crystal & method & remark & site-to-site spread (1σ) in the 0/-2 transition level for sites next to voids [eV] & site-to-site spread (1σ) in the 0/-1 transition level for sites next to voids [eV] \\
\hline
an interstitial O2 molecule in amorphous In-Zn oxide (In:Zn = 1:2) & HSE06 & a learned potential made the glass; not checked against measurements, and a related check on crystals missed & 0.22 & 0.37 \\